formula & symmetry & system & method & remark & result \\
\hline
ScAl & Pm3̄m, #221 & free-standing (100) slab, 1.18 nm thick,, 7-atomic-layer slab, Al termination on both surfaces, 300 K, current ∥ [011] & PBEsol on rescaled r2SCAN geometries & not checked against measurements & ballistic conductance per width 6.10 G₀/nm; ballistic conductance per cross-sectional area 0.404 ×10¹⁵ S/m²; ratio to the bulk's ballistic conductance per area 1.06; ratio to the bulk's conductivity (at the same constant relaxation time) 1.08 \\
TiSi₂ (titanium disilicide) & Cmcm, #63 & free-standing (001) slab, 0.71 nm thick,, 4-monolayer film, J ∥ [11̄0], 300 K & PBEsol on rescaled r2SCAN geometries & not checked against measurements & ballistic conductance per width 5.29 G₀/nm; ballistic conductance per cross-sectional area 0.578 ×10¹⁵ S/m²; ratio to the bulk's ballistic conductance per area 2.30; ratio to the bulk's conductivity (at the same constant relaxation time) 2.78 \\
Mo₂N (dimolybdenum nitride) & I4₁/amd, #141 & free-standing (100) slab, 0.85 nm thick,, 4-monolayer film, J ∥ [001], 300 K & PBEsol on rescaled r2SCAN geometries & not checked against measurements & ballistic conductance per width 4.71 G₀/nm; ballistic conductance per cross-sectional area 0.432 ×10¹⁵ S/m²; ratio to the bulk's ballistic conductance per area 0.484; ratio to the bulk's conductivity (at the same constant relaxation time) 0.279 \\
NbP (niobium phosphide) & I4₁md, #109 & free-standing (112) slab, 1.75 nm thick,, 16 atomic layers thick, inequivalent surfaces, Nb termination on top, current in the [111̄] direction at 300 K & DFT-r2SCAN & not checked against measurements; magnetic here, unlike the bulk, perhaps spuriously; functionals differ widely on its moments & ballistic conductance per width 3.00 G₀/nm; ballistic conductance per cross-sectional area 0.133 ×10¹⁵ S/m²; ratio to the bulk's ballistic conductance per area 3.75; ratio to the bulk's conductivity (at the same constant relaxation time) 1.91; share of the ballistic conductance in the majority spin channel 62 % \\
RuSi (ruthenium monosilicide) & Pm3̄m, #221 & free-standing (100) slab, 3.06 nm thick,, 21-atomic-layer slab, Si termination on both surfaces, 300 K, current ∥ [011] & DFT-r2SCAN & not checked against measurements & ballistic conductance per width 18.8 G₀/nm; ballistic conductance per cross-sectional area 0.475 ×10¹⁵ S/m²; ratio to the bulk's ballistic conductance per area 1.10; ratio to the bulk's conductivity (at the same constant relaxation time) 0.695 \\
PdSi (palladium monosilicide) & Pnma, #62 & free-standing (010) slab, 0.17 nm thick,, 1-atomic-layer slab, [100] transport direction, 300 K & DFT-r2SCAN & not checked against measurements; as cut, the layer is separate chains rather than a bonded sheet; partly reconstructed from the ideal cut & ballistic conductance per width (Fermi level shifted by -0.2 eV) 2.56 G₀/nm; ballistic conductance per width (Fermi level shifted by -0.1 eV) 2.26 G₀/nm; ballistic conductance per width (Fermi level shifted by +0.1 eV) 1.30 G₀/nm; ballistic conductance per width (Fermi level shifted by +0.2 eV) 1.18 G₀/nm \\
NiSi & Pnma & free-standing 1.28 nm thick (100) film, 20 atomic layers, both faces Si-terminated and cut 0.87 Å above the next Ni layer, with 5.4 N atoms/nm² adsorbed in an ordered layer on the top face, 300 K, current along [010] & DFT-r2SCAN & not checked against measurements; partly reconstructed from the ideal cut; magnetic here, unlike the bulk, perhaps spuriously; functionals differ widely on its moments & ballistic conductance per width 8.25 G₀/nm; ballistic conductance per cross-sectional area 0.500 ×10¹⁵ S/m²; ratio to the bulk's ballistic conductance per area 0.882; ratio to the bulk's conductivity (at the same constant relaxation time) 0.489; share of the ballistic conductance in the majority spin channel 52 %; ratio to the clean film's ballistic conductance (along the same crystal direction) 0.969 \\
Ir (iridium) & Fm3̄m, #225 & free-standing (110) slab, 3.95 nm thick,, 29-monolayer film, J ∥ [11̄0], 300 K & PBEsol + non-self-consistent spin-orbit coupling on rescaled r2SCAN geometries & not checked against measurements; a lower magnetic state may have been missed & ballistic conductance per width (Fermi level shifted by -0.2 eV) 69.0 G₀/nm; ballistic conductance per width (Fermi level shifted by -0.1 eV) 72.2 G₀/nm; ballistic conductance per width (Fermi level shifted by +0.1 eV) 73.0 G₀/nm; ballistic conductance per width (Fermi level shifted by +0.2 eV) 74.2 G₀/nm \\
HfN (hafnium mononitride) & Fm3̄m, #225 & free-standing (100) slab, 1.13 nm thick,, 5-monolayer film, J ∥ [011], 300 K & DFT-r2SCAN & not checked against measurements & ballistic conductance per width (Fermi level shifted by -0.2 eV) 13.8 G₀/nm; ballistic conductance per width (Fermi level shifted by -0.1 eV) 13.7 G₀/nm; ballistic conductance per width (Fermi level shifted by +0.1 eV) 13.8 G₀/nm; ballistic conductance per width (Fermi level shifted by +0.2 eV) 14.1 G₀/nm \\
Ni₂Al₃ & P3̄m1, #164 & free-standing (101̄0) slab, 1.8 nm thick,, 16-atomic-layer slab, Al termination on both surfaces, 300 K, current ∥ [0001] & DFT-r2SCAN & not checked against measurements & ballistic conductance per width (Fermi level shifted by -0.2 eV) 8.71 G₀/nm; ballistic conductance per width (Fermi level shifted by -0.1 eV) 7.79 G₀/nm; ballistic conductance per width (Fermi level shifted by +0.1 eV) 7.86 G₀/nm; ballistic conductance per width (Fermi level shifted by +0.2 eV) 8.19 G₀/nm \\
Ta₂N (ditantalum nitride) & P3̄m1, #164 & free-standing (011̄1) slab, 0.47 nm thick,, slab of 6 atomic planes cleaved to leave Ta 0.18 Å above the underlying N plane on each face, conduction along [21̄1̄0] at 300 K & PBEsol on rescaled r2SCAN geometries & not checked against measurements; very sensitive to the Fermi level & ballistic conductance per width 3.29 G₀/nm; ballistic conductance per cross-sectional area 0.548 ×10¹⁵ S/m²; ratio to the bulk's ballistic conductance per area 0.792; ratio to the bulk's conductivity (at the same constant relaxation time) 0.456 \\
MoSi₂ (molybdenum disilicide) & I4/mmm, #139 & free-standing (001) slab, 1.17 nm thick,, 9 atomic planes, both sides ending in Si 1.29 Å above the adjacent Mo plane as cut, ordered N overlayer adsorbed on the upper side at 9.7 atoms nm⁻², current in the [110] direction at 300 K & DFT-r2SCAN & not checked against measurements & ballistic conductance per width (Fermi level shifted by -0.2 eV) 4.84 G₀/nm; ballistic conductance per width (Fermi level shifted by -0.1 eV) 5.32 G₀/nm; ballistic conductance per width (Fermi level shifted by +0.1 eV) 6.92 G₀/nm; ballistic conductance per width (Fermi level shifted by +0.2 eV) 7.18 G₀/nm \\
Al₃Hf & I4/mmm, #139 & free-standing (101) slab, 1.16 nm thick,, D0_22, 13-layer slab, both surfaces Al-terminated, cleavage plane 0.90 Å above the next Al plane, T = 300 K, transport along [11̄1̄] & PBEsol on rescaled r2SCAN geometries & not checked against measurements; partly reconstructed from the ideal cut & ballistic conductance per width 5.15 G₀/nm; ballistic conductance per cross-sectional area 0.343 ×10¹⁵ S/m²; ratio to the bulk's ballistic conductance per area 0.708; ratio to the bulk's conductivity (at the same constant relaxation time) 0.562 \\
Mo₃Al & Pm3̄n, #223 & free-standing (100) slab, 1.42 nm thick,, 11-layer slab, Al/Mo-terminated on both sides, transport along the lower-conductivity in-plane <100> direction at 300 K & PBEsol on rescaled r2SCAN geometries & not checked against measurements & ballistic conductance per width (Fermi level shifted by -0.2 eV) 9.59 G₀/nm; ballistic conductance per width (Fermi level shifted by -0.1 eV) 10.1 G₀/nm; ballistic conductance per width (Fermi level shifted by +0.1 eV) 10.3 G₀/nm; ballistic conductance per width (Fermi level shifted by +0.2 eV) 11.3 G₀/nm \\
TaAs & I41md & free-standing 1.17 nm thick (001) film, 8 atomic layers, unlike faces with the top one Ta-terminated, with 8.4 O atoms/nm² adsorbed in an ordered layer on the top face, 300 K, current along the more conductive in-plane <100> axis & PBEsol on rescaled r2SCAN geometries & not checked against measurements & ballistic conductance per width 4.93 G₀/nm; ballistic conductance per cross-sectional area 0.328 ×10¹⁵ S/m²; ratio to the bulk's ballistic conductance per area 8.10; ratio to the bulk's conductivity (at the same constant relaxation time) 7.78 \\
Pt₂Al₃ & P3̄m1, #164 & free-standing (101̄0) slab, 0.8 nm thick,, 7-atomic-layer slab, Al termination on both surfaces, 300 K, current ∥ [0001] & PBEsol on rescaled r2SCAN geometries & not checked against measurements & ballistic conductance per width (Fermi level shifted by -0.2 eV) 2.47 G₀/nm; ballistic conductance per width (Fermi level shifted by -0.1 eV) 2.39 G₀/nm; ballistic conductance per width (Fermi level shifted by +0.1 eV) 2.40 G₀/nm; ballistic conductance per width (Fermi level shifted by +0.2 eV) 2.83 G₀/nm \\